Simulation summary

| Crystal | Functional | Remark | Result |
|---|---|---|---|
| Na(110) deposited on rock salt-structured MgO(001) | r2SCAN+rVV10 with HSE06 band edges | - | electron barrier height 2.48 eV |
| tetragonal WSi<sub>2</sub>(110)/hexagonal Zr<sub>5</sub>Si<sub>3</sub>(0001) | r2SCAN+rVV10 | - | work of separation per unit area 3.99 J m-2; d<sub>min</sub> (film–substrate) 2.38 Å; work function of WSi<sub>2</sub> minus that of Zr<sub>5</sub>Si<sub>3</sub> 1.24 eV |
| monoclinic Ba<sub>3</sub>P<sub>14</sub>(010)/cubic RbHgF<sub>3</sub>(100) heterojunction | r2SCAN+rVV10 with HSE06 band edges | - | valence band lineup (Ba<sub>3</sub>P<sub>14</sub> measured from RbHgF<sub>3</sub>) 1.33 eV; conduction band lineup (Ba<sub>3</sub>P<sub>14</sub> measured from RbHgF<sub>3</sub>) 1.54 eV |
| P-4m2 Si3Ge(112) [diamond structure (110)] on I-42d CuGaSe2(110) | r2SCAN+rVV10 with HSE06 band edges | - | valence band lineup (Si<sub>3</sub>Ge measured from CuGaSe<sub>2</sub>) 0.486 eV; conduction band lineup (Si<sub>3</sub>Ge measured from CuGaSe<sub>2</sub>) -0.0528 eV |
| P63/mcm Nb5N6(0001) on Fm-3m Cu(111), fit 2 | r2SCAN+rVV10 | - | work of separation per unit area 2.32 J m-2; d<sub>min</sub> (film–substrate) 2.56 Å; work function of Nb<sub>5</sub>N<sub>6</sub> minus that of Cu -1.45 eV |
| hexagonal BN(0001)/cubic Si(110) heterojunction, coincidence cell 3 | r2SCAN+rVV10 with HSE06 band edges | - | valence band lineup (BN measured from Si) -1.73 eV; conduction band lineup (BN measured from Si) 2.67 eV |
| face-centered cubic Au(111)/orthorhombic Rb<sub>2</sub>P<sub>3</sub>(111) | r2SCAN+rVV10 | this method failed a lab check: work of separation | work of separation per unit area 0.746 J m-2 |
| B2 NdHg(110)/monoclinic Ta<sub>6</sub>S(10-1) | r2SCAN+rVV10 | - | work of separation per unit area 2.64 J m-2; d<sub>min</sub> (film–substrate) 2.79 Å; work function of NdHg minus that of Ta<sub>6</sub>S -0.491 eV |